DFT results

Compound & Space group & System & Theory & Remark & Result \\
\hline
cesium uranium oxide (Cs2UO4) & I4/mmm & Nb_U defect, sublattice concentration 1/5 & r2SCAN & - & net spin magnetic moment per cell 1 μ_B; maximum atom-resolved spin moment 0.173 μ_B \\
ordered GeZr0.5Ti0.5O3 & R3m & Ga_Ge defect (site 2 of 2), sublattice concentration 1/6 & r2SCAN & doubtful: two programs disagree under PBEsol & net spin magnetic moment per cell 1.001 μ_B; maximum atom-resolved spin moment 0.423 μ_B \\
magnesium telluride (MgTe) & Imm2 & Bi_Te defect, +0.5% (110) epitaxial strain, dopant fraction 1/16 & PBEsol & - & net spin magnetic moment per cell 0.998 μ_B; maximum atom-resolved spin moment 0.258 μ_B \\
tetragonal perovskite KNbO3 & - & Ge_Nb defect, sublattice concentration 1/8 & r2SCAN & - & net spin magnetic moment per cell 1 μ_B; maximum atom-resolved spin moment 0.162 μ_B \\
3R-MoS2 & R3m & Ge_Mo defect, sublattice concentration 1/16 & HSE06+D3(BJ) & doubtful & net spin magnetic moment per cell 2 μ_B \\
TiSi3C4 & P3m1 & V substituting for Ti (site 1 of 2), 25% V & PBEsol & - & net spin magnetic moment per cell 0.997 μ_B; maximum atom-resolved spin moment 0.514 μ_B \\
face-centered cubic Ni & - & Cr_Ni defect, sublattice concentration 1/27 & optB88-vdW & doubtful & net spin magnetic moment per cell 14.49 μ_B \\
niobium vanadium oxide (NbVO5) & Pnma & Sc_Nb defect, sublattice concentration 1/4 & r2SCAN & - & net spin magnetic moment per cell 2 μ_B; maximum atom-resolved spin moment 0.485 μ_B \\
beta′-MoO3 & P21/c & Al substituting for Mo (site 2 of 2), 1 in 8 & PBEsol & doubtful: the cell isn't fully relaxed & net spin magnetic moment per cell 3 μ_B; maximum atom-resolved spin moment 0.909 μ_B \\
CsOsNO3 & Pnma & Cl_O defect (3-fold site), sublattice concentration 1/12 & GAM & - & net spin magnetic moment per cell 1 μ_B; maximum atom-resolved spin moment 0.505 μ_B \\
cesium scandium chloride (Cs2ScCl5) & P4/mmm & Mg_Sc defect, sublattice concentration 1/4 & TM & doubtful: the moment doesn't fit the electron count, so bands are partly filled on this k-mesh & net spin magnetic moment per cell 0.877 μ_B; maximum atom-resolved spin moment 0.141 μ_B \\
paramontroseite VO2 & - & Hf_V defect, sublattice concentration 1/8 & HSE06 & - & net spin magnetic moment per cell 7 μ_B \\
Cs2AsBr5 & I4mm & neutral V_Br defect (site 2 of 2), 32-atom supercell & mBEEF & - & net spin magnetic moment per cell 0.995 μ_B; maximum atom-resolved spin moment 0.428 μ_B \\
yttrium vanadium oxide (YVO4) & I41/amd & Ga_V defect, sublattice concentration 1/8 & r2SCAN & - & net spin magnetic moment per cell 2 μ_B; maximum atom-resolved spin moment 0.378 μ_B \\
Cd3Zn4Te7 & R3m & Cu substituting for Cd (site 2 of 3), 1 in 9 & PBEsol & doubtful & net spin magnetic moment per cell 0.473 μ_B; maximum atom-resolved spin moment 0.069 μ_B \\
Y2MnNiO6 & C2/m & neutral Mn-on-Y antisite, 40-atom cell & r2SCAN & - & net spin magnetic moment per cell 24 μ_B; maximum atom-resolved spin moment 3.467 μ_B \\
magnesium chromium nitride (Mg3CrN4) & Pmn21 & O_N defect (site 2 of 3), sublattice concentration 1/16 & LDA & - & net spin magnetic moment per cell 0.999 μ_B; maximum atom-resolved spin moment 0.748 μ_B \\
beta-GaN & - & Ag_Ga defect, sublattice concentration 1/16 & TASK & - & net spin magnetic moment per cell 2 μ_B; maximum atom-resolved spin moment 0.399 μ_B \\
SrLaAsSe & R3m & Bi_Se defect, sublattice concentration 1/7 & BLYP & doubtful & net spin magnetic moment per cell 0.329 μ_B; maximum atom-resolved spin moment 0.099 μ_B \\
Cs5Nb2S4Cl9 & Immm & Zr substituting for Nb, 1 in 4 & PBEsol & - & net spin magnetic moment per cell 1 μ_B; maximum atom-resolved spin moment 0.468 μ_B \\
SrLu2O4 & Fddd & K substituting for Sr, 1 in 4 & mBJ & - & net spin magnetic moment per cell 1 μ_B; maximum atom-resolved spin moment 0.184 μ_B \\
ordered Mg0.75Cd0.125Zn0.125O & C2/m & N_O defect (site 3 of 4), 12.5% N doping & HLE17 & - & net spin magnetic moment per cell 0.995 μ_B; maximum atom-resolved spin moment 0.664 μ_B \\
In3Ga3S2Se4 & P3m1 & neutral V_Ga defect (site 2 of 3), 36-atom supercell & HSE06+D3(BJ) & doubtful & net spin magnetic moment per cell 0.500 μ_B; maximum atom-resolved spin moment 0.043 μ_B \\
strontium tin oxide (Sr2SnO4) & P42/ncm & Na_Sn defect, sublattice concentration 1/4 & AM05 & - & net spin magnetic moment per cell 3.002 μ_B; maximum atom-resolved spin moment 0.516 μ_B \\
calcium yttrium selenide (CaY2Se4) & P2/m & P_Se defect (5-fold site), sublattice concentration 1/16 & r²SCAN+rVV10 & - & net spin magnetic moment per cell 1 μ_B; maximum atom-resolved spin moment 0.441 μ_B \\
Mg2Cd2S3Se & P3m1 & In substituting for Cd (next to 1 S and 3 Se), 1 in 8 & PBEsol & doubtful: the moment doesn't fit the electron count, so bands are partly filled on this k-mesh & net spin magnetic moment per cell 0.727 μ_B; maximum atom-resolved spin moment 0.151 μ_B \\
wurtz-stannite MgCu2SiS4 & - & Ir_Mg defect, sublattice concentration 1/4 & TASK & - & net spin magnetic moment per cell 1 μ_B; maximum atom-resolved spin moment 0.643 μ_B \\
gold copper gallium oxide (AuCuGa2O4) & P-6m2 & Ni_Cu defect, sublattice concentration 1/4 & BEEF-vdW & - & net spin magnetic moment per cell 1.064 μ_B; maximum atom-resolved spin moment 0.765 μ_B \\
cesium potassium indium chloride (CsK2InCl6) & R3 & Se_Cl defect (site 1 of 2), sublattice concentration 1/18 & r2SCAN & - & net spin magnetic moment per cell 1 μ_B; maximum atom-resolved spin moment 0.655 μ_B \\
stannite Cu2CdSiTe4 & - & Ga_Cu defect, sublattice concentration 1/8 & LDA & doubtful & net spin magnetic moment per cell 0.331 μ_B; maximum atom-resolved spin moment 0.075 μ_B \\
Zn7S5Te2 & Cm & neutral V_Zn defect (site 3 of 7), 28-atom supercell & r²SCAN+D4 & doubtful: the moment doesn't fit the electron count, so bands are partly filled on this k-mesh & net spin magnetic moment per cell 1.221 μ_B; maximum atom-resolved spin moment 0.304 μ_B \\
ordered Zr0.25Ti0.75Se2 & - & neutral V_Se defect (next to 2 Ti and 1 Zr) in a sheet, 36-atom supercell & r²SCAN+rVV10 & doubtful: the moment doesn't fit the electron count, so bands are partly filled on this k-mesh & net spin magnetic moment per cell 1.003 μ_B; maximum atom-resolved spin moment 0.263 μ_B \\